Simulation summary

[rMS-RPBEl] MgAgS2O6 [C2/m]: cell volume per atom = 14.3 Å3/atom
[PBEsol+D3] Cs3F2Br [P-3m1], -3% biaxial strain in the (10-10) plane: E_strain = 5.410 meV atom⁻¹, ⟨σ∥⟩ (tension positive) = -0.952 GPa
[HLE16] cadmium mercury zinc sulfide (CdHgZn2S4) [Cm], -1.5% uniaxial strain along [010]: calculated bandgap = 2.20 eV
[LDA+SOC] BaRhGeSi2 [I4mm]: cell volume per atom = 19.1 Å3/atom
[PET-OMat-S (machine-learned potential)] Co3NiGeSi3 [R3]: cell volume per atom = 11.4 Å3/atom
[r²SCAN] copper lead phosphide (CuPb2P3) [Imm2]: near-Fermi-level density of states (DOS, window half-width ≈ 0.2 eV) = 0.151 states/eV per atom, Voigt–Reuss–Hill shear modulus = 28.65 GPa, E_Hill = 74.52 GPa, Voigt-Reuss-Hill Poisson ratio ν_VRH = 0.300, longitudinal sound velocity vl (polycrystalline) = 3.945 km s⁻¹, S-wave velocity of the polycrystalline material = 2.107 km s⁻¹
[LDA] FeAgNi intermetallic [I4mm], on the lattice of FeRhNi: near-Fermi-level density of states (DOS, window half-width ≈ 0.2 eV) = 0.892 states/eV per atom, mean Fermi speed = 3.178 10⁵ m/s, spin polarization ratio near the Fermi energy = -64.24 %, highest spin magnetic moment among all atomic sites = 2.484 μ_B
[HSEsol] BaCu2 intermetallic [P6/mmm] (remark: without LO-TO splitting): maximum zone-center phonon frequency (no LO-TO splitting) = 146 cm^-1